First-principles data

interstitial O at the 180° domain wall on (010) in polar orthorhombic (Pca21) HfO2, with the tetragonal pattern reversed and the polar layers in register, which is locally Pbca, charge -2, defect at (0, 0, 0.5) of the non-polar parent's cell, one defect per 53 Å² of wall by r2SCAN on r2SCAN+rVV10 geometries (remark: not checked against measurements; the defect partly reverses its neighbours; the defect changes its form as the wall passes; uncorrected for its images' field, which can attract the wall) → size of its energy difference between the two domains 0.000 eV
substitutional Y on the Hf site with a paired O vacancy at the 180° domain boundary on the (010) plane in polar Pca2₁ HfO2, with the tetragonal pattern kept and the polar layers in register, charge +1, defect at (0, 0, 0) and (0.25, -0.25, 0.25) of the non-polar parent's cell, 3-fold O site, one defect per 53 Å² of wall by PBEsol on r2SCAN+rVV10 geometries (remark: not checked against measurements; uncorrected for its images' field, which can attract the wall) → size of its energy difference between the two domains 0.070 eV